DFT results

With r²SCAN+rVV10, we obtain for the reaction O-Zr(C5H5)(NMe2)2* + H2O → O-Zr(C5H5)(NMe2)(OH)* + HNMe2 (co-reactant's ligand exchange; following O-H* + ZrCp(NMe2)3 → O-Zr(C5H5)(NMe2)2* + HNMe2; the grafted Zr is bonded to one O of the surface; one surface proton has also moved) on amorphous Ta$_{2}$O$_{5}$ with 4.7 OH/nm² (1.27 nm² simulation cell) (remark: one patch of a glass that a learned potential made; other bonds change too; the starting surface has a lower form) a ZPE correction to the reaction energy, separated reactants → separated products of 0.10 eV.
Calculations on the etch step (*Br)2(*O)2(*OH)3YBr → the surface without it + YBr3(g) (YBr3 leaving; once the site has reacted with 3 HBr) on (111)-oriented bixbyite Y$_{2}$O$_{3}$ with a clean surface (in-plane supercell area: 1.94 nm2) with r²SCAN+rVV10 yield a ΔZPE of reaction with the products at infinite separation of -0.03 eV.
Calculations on the reaction Sn(NMe2)4 → Sn(NMe2)3* + NMe2* (dissociative adsorption) on bare α-quartz SiO2(0001), closed by siloxane bridges (1.44 nm² simulation cell) with r²SCAN+rVV10 (remark: another bond may react more easily; may be largely strain) yield a ΔZPE of reaction (separated reactants → product) of 0.04 eV.
With r²SCAN+rVV10, we obtain for the etch step (*Ge)2GeI2 → the surface without it + GeI2(g) (GeI2 leaving; once the site has reacted with 1 HI) on Ge(111), with one H on each top Ge atom (1.25 nm² cell) a ΔZPE of reaction with the products at infinite separation of -0.06 eV.